DFT results

When Si<sub>3</sub>H<sub>8</sub>* dissociation to SiH<sub>3</sub>SiHSiH<sub>3</sub>* + H* on the (10-12) face of Si-terminated TaSi<sub>2</sub> carrying 3.9 N(CH<sub>3</sub>)<sub>2</sub> per nm² (1.53 nm² of surface per periodic cell) is calculated with harmonic transition-state theory on r2SCAN+rVV10//rev-vdW-DF2 (remark: the same calculation in rev-vdW-DF2 missed its lab check on clean surfaces' barriers; the surface itself rearranges; the layer rearranges into a higher form than its reference, and a lower one may exist; an adsorbed state may be short-lived; the saddle has no imaginary mode on a rigid slab; the saddle is mainly another motion than the bond's breaking), the log10 of the reverse rate coefficient in s⁻¹ per surface site at 300 °C, for unit coverages of the reacting species is -1.8.